Computed values

Within r²SCAN, Mg2RhAu3 in Pm is found to have a shear modulus G of 31.7 GPa, a modulus of elasticity in tension of 87.5 GPa, a Poisson ratio of 0.38, a ρ of 12.3 g/cc, a K of 121 GPa and an A^U of 0.57. Cu1 La1 S1 Se1 in P21/c was studied in r²SCAN, where its shear modulus G equals 34.7 GPa, its modulus of elasticity in tension equals 88.9 GPa, its Poisson ratio equals 0.28, its ρ equals 5.98 g/cc, its K equals 66.0 GPa and its A^U equals 0.69. Within r2SCAN+U, Cr2 Ni1 O24 P6 V3 in P1 is found to have a shear modulus G of 58.8 GPa, a modulus of elasticity in tension of 157 GPa, a Poisson ratio of 0.33, a ρ of 3.51 g/cc, a K of 156 GPa and an A^U of 0.10. C2H8AgN2O4Re in P-1 was studied in r2SCAN+rVV10, where its shear modulus G equals 8.9 GPa, its modulus of elasticity in tension equals 23.7 GPa, its Poisson ratio equals 0.33, its ρ equals 3.84 g/cc, its K equals 21.5 GPa and its A^U equals 1.3. Cr1 O8 V1 Y2 in F222 was studied in r2SCAN+U, where its shear modulus G equals 51.4 GPa, its modulus of elasticity in tension equals 137 GPa, its Poisson ratio equals 0.33, its ρ equals 4.27 g/cc, its K equals 135 GPa and its A^U equals 2.3. In the lab, Eu1 Ge1 K1 S4 (monoclinic) shows a density of 3.671 g/cm³ (167 K, calculated from X-ray cell). Eu1 Ge1 K1 S4 in P21 was studied in r2SCAN+rVV10, where its shear modulus G equals 13.2 GPa, its modulus of elasticity in tension equals 33.6 GPa, its Poisson ratio equals 0.27, its ρ equals 3.64 g/cc, its K equals 23.5 GPa and its A^U equals 0.74. Within r2SCAN+rVV10, Cl2 N3 S2 V1 in P-1 is found to have a shear modulus G of 10.8 GPa, a modulus of elasticity in tension of 26.8 GPa, a Poisson ratio of 0.25, a ρ of 2.61 g/cc, a K of 17.0 GPa and an A^U of 1.9. Al1 Hf1 Ni1 Pd1 in P63mc was studied in r²SCAN, where its shear modulus G equals 63.1 GPa, its modulus of elasticity in tension equals 168 GPa, its Poisson ratio equals 0.33, its ρ equals 9.90 g/cc, its K equals 166 GPa and its A^U equals 0.05.